Relaxed structures from a DFT study of the N vacancy at the threading edge (a-type) dislocation in GaN (P63mc)

They can include metastable forms and reference structures, such as a clean host or a free molecule. Learned potentials proposed many of the starting structures, and made any amorphous part.

The defect in the dipole's cell (Ga340N339, charge +3), relaxed in r2SCAN:
679
Lattice="27.1075 0 -0.0001 1.6682 27.6389 -0.0003 0 0 10.3674" pbc="T T T"
Ga 7.634 3.443 -0.001
Ga 15.458 19.968 0
Ga 12.352 20.107 -0.001
Ga 21.137 22.303 0.02
Ga 19.439 25.128 0.005
Ga 22.847 25.106 0.004
Ga 16.009 25.346 0.001
Ga 26.283 25.288 0
Ga 21.158 19.033 0.354
N 18.017 8.421 1.943
N 21.158 8.375 1.942
N 24.303 8.427 1.942
N 14.917 8.563 1.944
N 27.414 8.576 1.942
N 3.331 8.803 1.935
N 11.898 8.779 1.938
N 6.139 9.2 1.892
N 9.087 9.177 1.896
N 19.622 11.164 1.934
N 22.695 11.164 1.934
N 16.581 11.307 1.937
N 25.741 11.308 1.936
N 1.628 11.543 1.937
N 13.591 11.533 1.938
N 4.563 11.836 1.925
N 10.662 11.821 1.927
N 7.617 11.949 1.923
N 21.157 13.895 1.922
N 18.148 14.034 1.93
N 24.17 14.027 1.929
N 15.18 14.294 1.938
N 27.14 14.292 1.936
N 3.016 14.532 1.934
N 12.203 14.527 1.935
N 6.069 14.667 1.933
N 9.158 14.665 1.934
N 19.693 16.698 1.915
N 22.621 16.687 1.913
N 16.777 17.047 1.936
N 25.538 17.034 1.934
N 1.439 17.251 1.937
N 13.774 17.258 1.939
N 4.505 17.389 1.938
N 7.612 17.438 1.939
N 10.716 17.393 1.939
N 18.57 19.767 1.939
N 23.738 19.752 1.937
N 26.824 19.945 1.941
N 15.486 19.968 1.943
N 2.853 20.085 1.944
N 12.361 20.104 1.945
N 6.023 20.165 1.944
N 9.2 20.172 1.945
N 16.13 0.246 1.966
N 19.482 0.162 1.965
N 22.832 0.195 1.964
N 26.235 0.344 1.961
N 12.725 0.445 1.966
N 2.538 0.518 1.962
N 9.318 0.64 1.969
N 5.943 0.667 1.968
N 17.84 2.914 1.959
N 21.153 2.886 1.957
N 24.483 2.945 1.958
N 14.499 3.029 1.962
N 0.753 3.085 1.959
N 11.096 3.231 1.968
N 4.172 3.272 1.966
N 7.636 3.442 1.981
N 19.526 5.622 1.952
N 22.788 5.629 1.951
N 16.26 5.694 1.955
N 26.073 5.716 1.954
N 12.957 5.847 1.963
N 2.294 5.88 1.961
N 9.554 6.122 1.976
N 5.711 6.154 1.975
N 21.142 22.203 1.997
N 17.565 22.533 1.968
N 24.729 22.503 1.966
N 14.195 22.741 1.959
N 28.113 22.696 1.956
N 4.325 22.83 1.953
N 7.614 22.889 1.953
N 10.895 22.86 1.955
N 19.452 25.081 1.976
N 22.837 25.059 1.976
N 26.276 25.247 1.964
N 16.018 25.308 1.966
N 2.573 25.424 1.959
N 12.629 25.503 1.963
N 5.943 25.56 1.96
N 9.283 25.593 1.961
Ga 19.825 18.493 2.548
Ga 22.486 18.479 2.549
Ga 19.491 2.017 2.589
Ga 22.826 2.046 2.588
Ga 16.152 2.1 2.589
Ga 26.198 2.181 2.589
Ga 12.763 2.289 2.593
Ga 2.495 2.354 2.592
Ga 5.926 2.521 2.597
Ga 9.337 2.496 2.598
Ga 21.158 4.727 2.587
Ga 17.878 4.755 2.587
Ga 24.446 4.783 2.587
Ga 0.662 4.915 2.589
Ga 14.579 4.867 2.589
Ga 4.055 5.101 2.596
Ga 11.206 5.064 2.597
Ga 7.645 5.295 2.637
Ga 16.424 7.529 2.589
Ga 19.574 7.457 2.587
Ga 22.744 7.464 2.587
Ga 25.904 7.548 2.588
Ga 1.907 7.695 2.588
Ga 13.324 7.669 2.59
Ga 4.914 7.898 2.587
Ga 10.313 7.874 2.589
Ga 21.158 10.202 2.587
Ga 18.063 10.251 2.589
Ga 24.257 10.256 2.588
Ga 15.016 10.402 2.589
Ga 27.311 10.413 2.588
Ga 3.196 10.644 2.587
Ga 12.027 10.625 2.588
Ga 6.114 10.992 2.592
Ga 9.11 10.976 2.593
Ga 19.617 12.978 2.587
Ga 22.697 12.978 2.587
Ga 16.588 13.138 2.587
Ga 25.732 13.138 2.586
Ga 1.602 13.39 2.585
Ga 13.616 13.382 2.586
Ga 10.645 13.642 2.59
Ga 4.577 13.654 2.59
Ga 7.613 13.757 2.591
Ga 21.154 15.676 2.59
Ga 18.129 15.847 2.59
Ga 24.185 15.838 2.589
Ga 15.198 16.143 2.585
Ga 27.121 16.138 2.584
Ga 3.012 16.364 2.588
Ga 12.205 16.362 2.589
Ga 6.071 16.493 2.589
Ga 9.153 16.491 2.589
Ga 16.923 18.888 2.588
Ga 25.386 18.871 2.586
Ga 1.337 19.086 2.585
Ga 13.873 19.096 2.587
Ga 4.461 19.222 2.586
Ga 10.759 19.227 2.587
Ga 7.613 19.27 2.586
Ga 19.178 21.542 2.608
Ga 23.116 21.523 2.61
Ga 15.799 21.786 2.588
Ga 26.501 21.759 2.587
Ga 2.708 21.914 2.585
Ga 12.505 21.935 2.586
Ga 5.985 21.999 2.585
Ga 9.244 22.007 2.585
Ga 21.142 24.149 2.586
Ga 24.613 24.343 2.59
Ga 17.674 24.378 2.591
Ga 28.026 24.527 2.588
Ga 14.274 24.58 2.589
Ga 4.288 24.666 2.587
Ga 7.618 24.727 2.587
Ga 10.933 24.699 2.588
Ga 22.826 26.937 2.589
Ga 19.465 26.961 2.59
Ga 26.235 27.089 2.589
Ga 16.056 27.156 2.591
Ga 2.536 27.259 2.59
Ga 12.653 27.35 2.591
Ga 5.933 27.403 2.59
Ga 9.292 27.439 2.591
Ga 7.606 8.437 2.715
N 21.158 4.747 4.544
N 17.878 4.775 4.546
N 24.447 4.808 4.544
N 0.663 4.946 4.548
N 14.578 4.893 4.55
N 16.424 7.532 4.535
N 19.574 7.465 4.535
N 22.745 7.473 4.534
N 25.904 7.554 4.533
N 1.903 7.693 4.529
N 13.327 7.664 4.531
N 4.902 7.887 4.52
N 10.323 7.862 4.523
N 7.604 8.161 4.512
N 18.056 10.247 4.53
N 21.158 10.203 4.529
N 24.263 10.253 4.529
N 15.004 10.385 4.53
N 27.323 10.398 4.529
N 3.212 10.625 4.528
N 12.011 10.603 4.53
N 6.131 10.948 4.509
N 9.092 10.93 4.512
N 19.613 12.976 4.523
N 22.701 12.976 4.522
N 16.571 13.119 4.525
N 25.749 13.12 4.524
N 1.621 13.364 4.528
N 13.596 13.355 4.53
N 4.594 13.625 4.523
N 10.627 13.612 4.524
N 7.613 13.73 4.52
N 21.154 15.693 4.516
N 18.116 15.829 4.52
N 24.199 15.82 4.518
N 15.185 16.114 4.529
N 27.134 16.111 4.527
N 3.024 16.341 4.529
N 12.192 16.337 4.53
N 6.075 16.474 4.528
N 9.148 16.472 4.529
N 19.717 18.485 4.453
N 22.595 18.469 4.451
N 16.889 18.867 4.527
N 25.422 18.85 4.524
N 1.349 19.071 4.533
N 13.861 19.079 4.535
N 4.465 19.213 4.535
N 10.756 19.217 4.536
N 7.613 19.263 4.535
N 2.701 21.925 4.547
N 12.512 21.942 4.548
N 5.984 22.009 4.544
N 9.246 22.015 4.545
N 4.288 24.692 4.55
N 7.619 24.749 4.55
N 19.49 2.041 4.553
N 16.146 2.13 4.554
N 22.829 2.076 4.551
N 26.202 2.217 4.55
N 12.756 2.326 4.558
N 2.5 2.394 4.556
N 9.331 2.527 4.567
N 5.93 2.554 4.567
N 4.059 5.139 4.56
N 11.2 5.101 4.561
N 7.639 5.321 4.596
N 19.212 21.527 4.582
N 23.075 21.503 4.582
N 15.815 21.792 4.557
N 26.483 21.766 4.556
N 21.139 24.182 4.564
N 17.676 24.405 4.56
N 24.607 24.37 4.559
N 14.276 24.604 4.555
N 28.023 24.557 4.552
N 10.934 24.72 4.551
N 19.458 26.989 4.56
N 22.83 26.965 4.559
N 26.237 27.124 4.553
N 16.05 27.19 4.557
N 2.54 27.297 4.553
N 5.937 27.435 4.555
N 12.649 27.381 4.558
N 9.292 27.467 4.557
Ga 19.482 0.194 5.182
Ga 22.84 0.233 5.181
Ga 16.121 0.283 5.182
Ga 26.24 0.382 5.181
Ga 12.718 0.478 5.183
Ga 2.541 0.551 5.181
Ga 5.942 0.687 5.182
Ga 9.315 0.66 5.182
Ga 17.84 2.935 5.179
Ga 21.155 2.908 5.178
Ga 24.486 2.972 5.178
Ga 0.753 3.113 5.179
Ga 14.497 3.054 5.179
Ga 4.171 3.299 5.18
Ga 11.094 3.257 5.181
Ga 7.634 3.443 5.183
Ga 19.529 5.63 5.176
Ga 22.788 5.639 5.175
Ga 16.266 5.699 5.176
Ga 26.067 5.725 5.174
Ga 12.965 5.848 5.174
Ga 2.284 5.882 5.173
Ga 9.549 6.12 5.174
Ga 5.714 6.154 5.173
Ga 18.02 8.413 5.178
Ga 21.158 8.37 5.177
Ga 24.301 8.421 5.177
Ga 14.923 8.546 5.18
Ga 27.408 8.562 5.178
Ga 3.319 8.786 5.18
Ga 11.908 8.76 5.181
Ga 9.058 9.135 5.171
Ga 6.165 9.159 5.17
Ga 19.619 11.152 5.179
Ga 22.698 11.152 5.179
Ga 16.572 11.286 5.179
Ga 25.75 11.289 5.178
Ga 1.635 11.523 5.177
Ga 13.584 11.512 5.178
Ga 4.578 11.818 5.178
Ga 10.646 11.801 5.179
Ga 7.616 11.938 5.18
Ga 21.157 13.886 5.182
Ga 18.129 14.006 5.179
Ga 24.188 13.999 5.179
Ga 15.16 14.268 5.177
Ga 27.16 14.267 5.176
Ga 3.033 14.515 5.179
Ga 12.185 14.509 5.18
Ga 6.075 14.661 5.18
Ga 9.15 14.658 5.181
Ga 19.665 16.678 5.179
Ga 22.649 16.667 5.178
Ga 16.746 17.023 5.181
Ga 25.569 17.01 5.18
Ga 1.455 17.236 5.18
Ga 13.757 17.242 5.181
Ga 4.513 17.385 5.181
Ga 7.612 17.437 5.18
Ga 10.708 17.387 5.181
Ga 23.844 19.744 5.183
Ga 18.467 19.762 5.184
Ga 26.856 19.946 5.181
Ga 15.455 19.966 5.182
Ga 2.863 20.091 5.18
Ga 12.351 20.106 5.181
Ga 6.026 20.173 5.179
Ga 9.198 20.179 5.18
Ga 21.131 22.343 5.241
Ga 24.732 22.545 5.201
Ga 17.557 22.576 5.201
Ga 28.115 22.727 5.184
Ga 14.191 22.767 5.184
Ga 4.327 22.854 5.18
Ga 7.615 22.908 5.18
Ga 10.894 22.879 5.181
Ga 19.436 25.135 5.188
Ga 22.85 25.112 5.188
Ga 16.008 25.347 5.186
Ga 26.284 25.289 5.186
Ga 2.577 25.46 5.182
Ga 12.623 25.53 5.182
Ga 5.946 25.587 5.18
Ga 9.282 25.615 5.181
Ga 21.16 19.197 5.362
N 19.482 0.169 7.149
N 22.836 0.203 7.147
N 16.126 0.254 7.15
N 26.235 0.345 7.144
N 12.724 0.447 7.149
N 2.538 0.519 7.146
N 17.839 2.916 7.143
N 21.153 2.889 7.141
N 24.485 2.948 7.141
N 14.498 3.032 7.146
N 0.753 3.086 7.143
N 4.172 3.272 7.15
N 19.526 5.623 7.136
N 22.789 5.631 7.135
N 16.26 5.696 7.139
N 26.073 5.717 7.138
N 12.956 5.848 7.146
N 2.294 5.879 7.144
N 18.018 8.423 7.127
N 21.158 8.377 7.126
N 24.303 8.429 7.126
N 14.917 8.562 7.127
N 27.415 8.576 7.125
N 3.331 8.802 7.119
N 11.898 8.779 7.122
N 6.14 9.199 7.076
N 9.086 9.176 7.079
N 19.623 11.17 7.118
N 22.694 11.169 7.118
N 16.58 11.306 7.121
N 25.742 11.307 7.119
N 1.63 11.541 7.12
N 13.59 11.531 7.122
N 4.564 11.835 7.109
N 10.661 11.82 7.11
N 7.617 11.948 7.107
N 21.157 13.914 7.109
N 18.145 14.032 7.112
N 24.173 14.024 7.111
N 15.176 14.289 7.121
N 27.145 14.287 7.12
N 3.018 14.53 7.117
N 12.201 14.525 7.119
N 6.07 14.666 7.117
N 9.158 14.665 7.117
N 19.678 16.729 7.103
N 22.637 16.716 7.101
N 16.757 17.042 7.122
N 25.559 17.027 7.12
N 1.447 17.249 7.121
N 13.766 17.257 7.123
N 4.508 17.389 7.122
N 7.612 17.438 7.122
N 10.713 17.393 7.123
N 21.162 19.497 7.141
N 23.869 19.749 7.117
N 18.444 19.769 7.12
N 15.44 19.974 7.124
N 26.872 19.951 7.122
N 2.869 20.088 7.125
N 12.345 20.106 7.127
N 6.027 20.167 7.127
N 9.196 20.174 7.128
N 14.193 22.744 7.144
N 28.114 22.699 7.141
N 4.326 22.832 7.137
N 7.614 22.891 7.137
N 10.894 22.862 7.139
N 26.276 25.249 7.148
N 2.573 25.425 7.143
N 12.628 25.505 7.147
N 5.943 25.561 7.143
N 9.283 25.593 7.145
N 9.318 0.641 7.153
N 5.943 0.668 7.152
N 11.096 3.232 7.151
N 7.636 3.442 7.165
N 9.553 6.122 7.16
N 5.711 6.154 7.158
N 21.136 22.317 7.193
N 17.57 22.537 7.159
N 24.72 22.504 7.159
N 19.445 25.106 7.159
N 22.842 25.082 7.158
N 16.018 25.311 7.151
Ga 19.491 2.021 7.772
Ga 16.15 2.104 7.773
Ga 22.828 2.051 7.772
Ga 26.199 2.182 7.773
Ga 12.763 2.29 7.777
Ga 2.495 2.354 7.776
Ga 5.926 2.522 7.781
Ga 9.337 2.496 7.781
Ga 21.158 4.729 7.77
Ga 17.878 4.757 7.771
Ga 24.447 4.785 7.77
Ga 0.662 4.915 7.773
Ga 14.578 4.869 7.773
Ga 4.055 5.101 7.78
Ga 11.205 5.065 7.781
Ga 7.645 5.295 7.82
Ga 16.424 7.53 7.772
Ga 19.574 7.459 7.771
Ga 22.744 7.466 7.77
Ga 25.904 7.549 7.771
Ga 1.907 7.694 7.772
Ga 13.324 7.669 7.773
Ga 4.914 7.897 7.771
Ga 10.313 7.874 7.773
Ga 21.158 10.205 7.77
Ga 18.064 10.254 7.772
Ga 24.256 10.259 7.771
Ga 15.016 10.401 7.773
Ga 27.311 10.412 7.772
Ga 3.197 10.643 7.772
Ga 12.027 10.623 7.772
Ga 6.114 10.991 7.776
Ga 9.11 10.975 7.777
Ga 19.62 12.986 7.769
Ga 22.695 12.985 7.769
Ga 16.587 13.137 7.77
Ga 25.734 13.136 7.769
Ga 1.605 13.386 7.77
Ga 13.613 13.379 7.771
Ga 10.643 13.641 7.774
Ga 4.578 13.652 7.774
Ga 7.613 13.756 7.775
Ga 21.155 15.713 7.76
Ga 18.125 15.847 7.761
Ga 24.19 15.837 7.76
Ga 15.187 16.135 7.771
Ga 27.132 16.13 7.77
Ga 3.018 16.361 7.772
Ga 12.199 16.359 7.772
Ga 6.072 16.491 7.773
Ga 9.151 16.49 7.773
Ga 19.723 18.522 7.799
Ga 22.592 18.504 7.798
Ga 16.863 18.886 7.774
Ga 25.449 18.868 7.773
Ga 1.362 19.086 7.772
Ga 13.848 19.096 7.773
Ga 4.47 19.222 7.77
Ga 10.751 19.227 7.771
Ga 7.613 19.27 7.77
Ga 19.221 21.507 7.761
Ga 23.064 21.479 7.76
Ga 15.803 21.786 7.767
Ga 26.495 21.758 7.766
Ga 2.708 21.915 7.767
Ga 12.504 21.936 7.769
Ga 5.985 22 7.768
Ga 9.243 22.008 7.769
Ga 21.14 24.191 7.78
Ga 24.606 24.342 7.774
Ga 17.678 24.379 7.774
Ga 28.024 24.529 7.772
Ga 14.275 24.582 7.773
Ga 4.288 24.667 7.771
Ga 7.618 24.728 7.771
Ga 10.933 24.7 7.772
Ga 22.831 26.949 7.773
Ga 19.46 26.973 7.774
Ga 26.235 27.09 7.773
Ga 16.055 27.158 7.774
Ga 2.536 27.26 7.773
Ga 5.933 27.404 7.773
Ga 9.291 27.44 7.774
Ga 12.653 27.351 7.775
Ga 7.606 8.435 7.899
N 19.49 2.041 9.737
N 16.146 2.129 9.738
N 22.829 2.075 9.735
N 26.202 2.217 9.734
N 12.756 2.326 9.742
N 2.5 2.394 9.739
N 21.158 4.747 9.728
N 17.878 4.774 9.73
N 24.448 4.808 9.728
N 0.663 4.945 9.731
N 14.577 4.893 9.734
N 4.059 5.139 9.743
N 11.2 5.101 9.745
N 16.424 7.53 9.718
N 19.574 7.464 9.719
N 22.745 7.472 9.718
N 25.904 7.553 9.716
N 1.903 7.692 9.712
N 13.327 7.663 9.715
N 4.902 7.887 9.704
N 10.323 7.862 9.707
N 7.604 8.161 9.696
N 18.055 10.244 9.713
N 21.158 10.2 9.712
N 24.265 10.251 9.712
N 15.002 10.383 9.714
N 27.325 10.396 9.712
N 3.213 10.625 9.712
N 12.01 10.603 9.714
N 6.131 10.948 9.693
N 9.092 10.93 9.695
N 19.61 12.97 9.705
N 22.704 12.97 9.705
N 16.566 13.113 9.709
N 25.754 13.114 9.707
N 1.622 13.364 9.713
N 13.595 13.355 9.714
N 4.594 13.625 9.706
N 10.627 13.612 9.708
N 7.613 13.73 9.704
N 21.154 15.678 9.688
N 18.1 15.812 9.693
N 24.213 15.803 9.692
N 15.184 16.115 9.715
N 27.135 16.112 9.713
N 3.025 16.341 9.713
N 12.192 16.337 9.714
N 6.075 16.474 9.712
N 9.148 16.472 9.712
N 22.601 18.437 9.717
N 19.707 18.453 9.72
N 16.891 18.87 9.721
N 25.418 18.854 9.719
N 1.348 19.072 9.721
N 13.861 19.08 9.722
N 4.465 19.214 9.72
N 10.756 19.217 9.721
N 7.613 19.263 9.72
N 19.215 21.522 9.748
N 23.07 21.5 9.746
N 15.815 21.791 9.739
N 26.482 21.766 9.737
N 2.7 21.924 9.731
N 12.513 21.942 9.732
N 5.984 22.009 9.728
N 9.246 22.015 9.728
N 17.677 24.405 9.745
N 24.605 24.371 9.744
N 14.276 24.605 9.739
N 28.022 24.557 9.736
N 4.288 24.692 9.734
N 7.619 24.749 9.734
N 10.934 24.72 9.735
N 19.458 26.987 9.746
N 22.83 26.963 9.745
N 26.237 27.124 9.737
N 16.05 27.189 9.741
N 2.54 27.297 9.736
N 5.937 27.435 9.739
N 12.649 27.38 9.742
N 9.292 27.467 9.741
N 9.331 2.527 9.751
N 5.93 2.553 9.751
N 7.639 5.321 9.78
N 21.14 24.176 9.766
Ga 19.482 0.192 10.365
Ga 22.84 0.231 10.365
Ga 16.122 0.281 10.366
Ga 26.24 0.382 10.365
Ga 12.718 0.478 10.366
Ga 2.541 0.551 10.365
Ga 5.942 0.687 10.366
Ga 9.315 0.66 10.366
Ga 17.84 2.934 10.363
Ga 21.155 2.907 10.362
Ga 24.486 2.971 10.362
Ga 0.753 3.113 10.362
Ga 14.498 3.053 10.363
Ga 4.171 3.299 10.364
Ga 11.094 3.256 10.364
Ga 19.529 5.629 10.36
Ga 22.788 5.638 10.359
Ga 16.266 5.699 10.36
Ga 26.067 5.724 10.358
Ga 12.965 5.847 10.358
Ga 2.285 5.882 10.357
Ga 9.549 6.12 10.358
Ga 5.714 6.154 10.357
Ga 18.019 8.411 10.362
Ga 21.158 8.368 10.361
Ga 24.302 8.419 10.361
Ga 14.923 8.545 10.364
Ga 27.409 8.56 10.362
Ga 3.319 8.786 10.364
Ga 11.908 8.76 10.365
Ga 9.058 9.135 10.355
Ga 6.165 9.159 10.354
Ga 19.618 11.147 10.362
Ga 22.699 11.148 10.362
Ga 16.57 11.282 10.363
Ga 25.752 11.285 10.362
Ga 1.635 11.523 10.361
Ga 13.584 11.511 10.362
Ga 4.578 11.818 10.362
Ga 10.645 11.801 10.363
Ga 7.616 11.938 10.364
Ga 21.157 13.874 10.359
Ga 18.124 13.995 10.363
Ga 24.193 13.989 10.362
Ga 15.16 14.268 10.361
Ga 27.161 14.267 10.36
Ga 3.033 14.515 10.363
Ga 12.185 14.509 10.364
Ga 6.075 14.661 10.365
Ga 9.15 14.658 10.365
Ga 19.652 16.631 10.358
Ga 22.661 16.621 10.358
Ga 16.749 17.023 10.362
Ga 25.565 17.011 10.361
Ga 1.455 17.236 10.365
Ga 13.757 17.242 10.366
Ga 4.513 17.385 10.365
Ga 7.612 17.437 10.365
Ga 10.707 17.387 10.366
Ga 18.483 19.771 10.356
Ga 23.825 19.754 10.354
Ga 26.852 19.948 10.366
Ga 2.862 20.092 10.365
Ga 6.026 20.174 10.364
Ga 9.198 20.179 10.365
Ga 24.725 22.54 10.363
Ga 17.565 22.57 10.365
Ga 28.114 22.726 10.364
Ga 14.193 22.766 10.365
Ga 4.327 22.854 10.363
Ga 7.615 22.908 10.363
Ga 10.894 22.879 10.364
Ga 2.577 25.46 10.365
Ga 12.623 25.53 10.366
Ga 5.946 25.587 10.364
Ga 9.282 25.615 10.365
